Computed values

[r2SCAN+rVV10] Sc6MoO12 (R-3), Mn substituting for Sc, 1 in 18: calculated widest band gap in the vicinity of the Fermi level = 1.605 eV, calculated energy separation between the highest filled and lowest empty states = 1.605 eV
[PET-OMat-S (machine-learned potential)] YSc4In3N8 (Pm), neutral Sc vacancy (site 3 of 4), 32-atom cell, from the pure elements: formation energy = 8.6 eV
[optB88-vdW] (001)-oriented orthorhombic SbSc2Se surface (Pnma), 20.2 Å thick film: electronic DOS in a window of about ±0.2 eV centered on the Fermi energy = 0.753 states/eV per atom
[r2SCAN] (001)-oriented monoclinic Nb2Te surface (C2/m), 9.5 Å thick film: electronic DOS in a window of about ±0.2 eV centered on the Fermi energy = 0.356 states/eV per atom
[HSE06] Pd2AuBi (Fm-3m), (110) surface, 4.6 Å film: calculated Eg = 0.0 eV
[r2SCAN] cubic GePdTe (P213), neutral Te(Ge) center, supercell of 24 atoms: mean outward displacement of first-shell atoms from the defect site = 0.097 Å, maximum host-atom displacement Δr_max = 0.138 Å
[rev-vdW-DF2] CoRh2W, (100) slab, approximately 8 Å in thickness, {0001}-oriented with respect to the parent hexagonal axes: work function Φ = 5.5 eV
[r2SCAN] cubic MoN16Sc15 (Im-3m): lattice parameter a = 8.950 Å
[HSE06] (101)-oriented tetragonal Ba2La4O2Sb3 surface (I4/mmm), 14.5 Å thick film: work function Φ = 2.5 eV
[PBEsol] orthorhombic AgMgPdZn (Pmmm) (remark: doubtful: the cell and its end members may not have kept one structure): mixing enthalpy with respect to P4/mmm MgAg2Zn and P4/mmm MgPd2Zn = 21.35 meV atom⁻¹
[r2SCAN] orthorhombic BeCdSe2 (Pmc21): calculated minimum direct band gap = 2.062 eV
[HSE06+D3(BJ)] monoclinic CoMn2O6 (C2/m), nanosheet, 2-layer (remark: not the ground state): calculated Eg = 2.7 eV
[PBEsol] rhombohedral AgCl6Na2Pb (R3), Mg(Na) center (site 1 of 2), 1-in-8 replacement: electronic DOS in a window of about ±0.4 eV centered on the Fermi energy = 0.308 states/eV per atom
[AM05] Ti2AlN (P63/mmc): electronic DOS in a window of about ±0.4 eV centered on the Fermi energy = 0.449 states/eV per atom
[HSE06] orthorhombic C2NiTi4 (Cmcm), Al(Ni) center, 1-in-6 replacement: substitution energy = 0.5 eV
[PBEsol] (001)-oriented orthorhombic FeZn2 surface (Cmcm), 6.3 Å thick film: E_surf = 1.5 J/m^2
[r2SCAN-L] tetragonal ordered Ir3Sn0.25Ge0.75 (P-42m): electronic DOS in a window of about ±0.4 eV centered on the Fermi energy = 0.666 states/eV per atom
[rev-vdW-DF2] monoclinic SbSe2 (C2/m): hole effective mass (harmonic mean over directions) = 0.188 m₀
[EAM (force field)] Fe3Co2Pt (P-3m1), (10-10) surface, 7.0 Å film: E_surf = 2.3 J/m^2
[BEEF-vdW] tetragonal CaSi3Zn4 (P4/mmm), neutral Ca(i) center, supercell of 32 atoms: electronic DOS in a window of about ±0.4 eV centered on the Fermi energy = 0.227 states/eV per atom
[HSE06] W3Mo3Al2 (R32), (10-10) surface, 8.1 Å film (remark: doubtful: it includes the strain energy of another functional's geometry): E_surf = 3.2 J/m^2
[r2SCAN+D3(BJ)-ATM] monoclinic Ge3Mo2Si3W (Cm), neutral V(Ge) center (next to 3 Mo, 5 Si and 2 W), 27-atom supercell, referenced to the pure elements: formation energy = 2.6 eV
[r2SCAN] AuBiO2, (001) slab, approximately 12 Å thick, indexed in the ordered unit cell, with Y on the outermost Bi sites: EA = 2.4 eV
[HSE06] (100)-oriented tetragonal AsLaNiRhSn surface (P4/nmm), 4.3 Å thick film: work function Φ = 4.0 eV
[PBEsol] Ge6C (R3m), neutral C interstitial, 42-atom cell: electronic DOS in a window of about ±0.4 eV centered on the Fermi energy = 0.120 states/eV per atom
[PBEsol] monoclinic Ag4Al3 (Cm): V/N = 16 Å3/atom
[sX-LDA] triclinic MgTiO3 (magnesium titanate) (P-1), (001) surface, 10.1 Å thick film: ionization potential = 8.4 eV
[PBEsol] Mg3Si2 (P4/mbm), neutral Mg vacancy (4-fold site), 40-atom cell, Si-rich: formation energy = 1.1 eV
[WC] triclinic AlBGaP3 (P1): calculated Eg = 0.8 eV
[r2SCAN] monoclinic O5Sc6 (C2/m): calculated Eg = 0.0 eV
[SevenNet-0 (machine-learned potential)] Ba2Au (Fd-3m), (110) surface, 11.6 Å film: E_surf = 0.2 J/m^2
[r2SCAN] Zr2AlC (R-3m), (11-20) surface, 8.2 Å film: electronic DOS in a window of about ±0.2 eV centered on the Fermi energy = 0.674 states/eV per atom